Formula	Space group	System	Method	Remark	IP [eV]	observed
CaRe2O8	P-3m1	(0001) surface	DFT (r2SCAN)	-	9.2	-
zinc-blende InAs	F-43m	(110) surface	r2SCAN+rVV10	-	5.1	ionisation energy 5.31 eV (single crystal, (110) face, 2.5e+15 carriers per cm³, 300 K, photoelectric emission)
ordered In0.5Ga0.5As	Pmc21	(110) surface	r2SCAN+rVV10	-	5.1	-
Na2Sr4(O2)5	P-1	(001) surface	DFT (r2SCAN)	-	3.1	-
Tl4Hf5O12	P-3	(0001) surface	r2SCAN+rVV10	-	5.4	-
MnClF	Pmmn	(001) surface	r2SCAN+rVV10	-	7.2	-
KTa3O8	Cmcm	(010) surface	DFT (r2SCAN)	-	6.0	-
MgTe	Fm-3m	(100) surface	DFT (r2SCAN)	-	5.2	-
SrLaHfTaO7	Imma	(010) surface	DFT (r2SCAN)	-	5.4	-
GaAl4N5	P63mc	(10-10) surface	r2SCAN+rVV10	-	5.7	-
orthorhombic perovskite NaPaO3	-	(101) surface	DFT (r2SCAN)	-	4.7	-
mercury zinc beryllium telluride HgZnBeTe3	Pmn21	(010) surface	r2SCAN+rVV10	-	5.1	-
NaCuBeSnS4	I-4	(100) surface	DFT (r2SCAN)	-	5.3	-
lithium lutetium yttrium telluride Li2LuYTe4	P2/m	(31-1) surface	r2SCAN+rVV10	-	5.1	-
silver nickel aluminum oxide AgNi2AlO6	C2/m	(001) surface, no spin	DFT (r2SCAN)	-	5.0	-
scandium aluminum carbide Sc2Al2C3	R-3m	(0001) surface	DFT (r2SCAN)	-	3.6	-
silver magnesium hafnium oxide Ag2MgHfO4	C2/c	(11-1) surface	DFT (r2SCAN)	-	5.4	-
silver copper tantalum telluride Ag2CuTaTe4	P-42m	(100) surface	DFT (r2SCAN)	-	4.5	-
Cd6Si2As5Cl5	C2	(001) surface	r2SCAN+rVV10	-	6.7	-
Rb2ZnSiH6	R-3m	(0001) surface	DFT (r2SCAN)	-	5.6	-
Gd3TaO4N2	Cmc21	(110) surface	DFT (r2SCAN)	-	4.7	-
Tl2TiO3	Pnma	(101) surface	r2SCAN+rVV10	-	5.0	-
lithium actinium arsenide Li3AcAs2	P-3m1	(0001) surface	DFT (r2SCAN)	-	3.4	-
lithium tin oxide Li2SnO3	C2/m	(001) surface	DFT (r2SCAN)	-	5.0	-
AgInTe2	I-42d	(110) surface	r2SCAN+rVV10	-	5.4	-
strontium beryllium titanium oxide Sr2BeTiO5	Imma	(010) surface	DFT (r2SCAN)	-	5.3	-
RbIn4As3Te2	P-4m2	(001) surface	DFT (r2SCAN)	-	2.2	-
lead oxide Pb3O4	P42/mbc	(110) surface	DFT (r2SCAN)	-	5.2	-
dysprosium protactinium oxide DyPaO4	P42/mmc	(112) surface	DFT (r2SCAN)	4f levels left out	6.6	-
Mg2ZnSeS2	Cmc21	(110) surface	DFT (r2SCAN)	-	6.7	-
Chevrel-phase MgMo3Se4	P-1	(100) surface	DFT (r2SCAN)	-	4.4	-
Ba3Si6O12N2	R-3	(2-1-13) surface	DFT (r2SCAN)	-	6.3	-